monoclinic NiCu$_{11}$Ge$_4$ (P2$_1$/m), (010) surface plane, nonmagnetic calculation
functional: DFT (r2SCAN)
surface energy per unit area: 1.14 J/m2

orthorhombic NaLiO (Pnma), (001) surface plane
functional: DFT (r2SCAN)
surface energy per unit area: 0.66 J/m2

tetragonal TaW$_2$Pt$_2$ (P4/mmm), (111) surface plane
functional: DFT (r2SCAN)
surface energy per unit area: 2.44 J/m2

gadolinite (Y$_2$Be$_2$FeSi$_2$O$_{10}$), (011) surface plane
functional: DFT (r2SCAN)
surface energy per unit area: 1.22 J/m2

Nb2Fe2CoSi (Cmcm), (130) surface
functional: DFT (r2SCAN)
surface energy per unit area: 2.54 J/m2

CsCl-type MgRh, (211) surface plane
functional: DFT (r2SCAN)
surface energy per unit area: 1.93 J/m2

cubic Co$_3$RuAl$_4$ (Im$\bar{3}$m), (211) surface plane, nonmagnetic calculation
functional: DFT (r2SCAN)
surface energy per unit area: 2.93 J/m2

monoclinic Hf$_3$TiGe$_7$TcF$_{32}$ (Cm), (001) surface plane
functional: r²SCAN+rVV10
surface energy per unit area: 0.18 J/m2

SrNi7Al8 (P4/mmm), (001) surface, no spin
functional: DFT (r2SCAN)
surface energy per unit area: 1.25 J/m2

NiAs-type VP (P63/mmc), (10-12) surface
functional: DFT (r2SCAN)
surface energy per unit area: 1.82 J/m2

tetragonal Hf$_3$GeO$_8$ (I$\bar{4}$2m), (100) surface plane
functional: DFT (r2SCAN)
surface energy per unit area: 1.68 J/m2

monoclinic RbBa$_2$AgHg$_2$Se$_2$S$_2$F$_2$ (C2/m), (171) surface plane
functional: DFT (r2SCAN)
surface energy per unit area: 0.30 J/m2